{"compound": "free-standing (201) slab of antipolar orthorhombic (Pbca) HfO2 with 12 cation layers", "system": "Miller indices referred to a 10.0 × 5.2 × 5.0 Å cell, clean surface", "method": "r²SCAN+rVV10", "remark": "not checked against measurements", "diagonal component of the surface stress tensor along the 5.21 Å cell edge (tension positive) [N/m]": -1.10, "transverse surface stress (90° to the 5.21 Å cell axis, tensile > 0) [N/m]": 7.75, "shear surface stress along the 5.21 Å cell edge (absolute value) [N/m]": 0.00}
{"compound": "isolated slab with 6 metal-atom layers built from bulk P21/c Hf0.5Zr0.5O2 in the (100) orientation", "system": "hafnium and zirconium occupying alternate planes, 1 NH3 added to each face of the 27 Å² cell", "method": "r²SCAN+rVV10", "remark": "not checked against measurements", "diagonal component of the surface stress tensor along the 5.21 Å cell edge (tension positive) [N/m]": 0.84, "transverse surface stress (90° to the 5.21 Å cell axis, tensile > 0) [N/m]": -1.14, "shear surface stress along the 5.21 Å cell edge (absolute value) [N/m]": 0.00}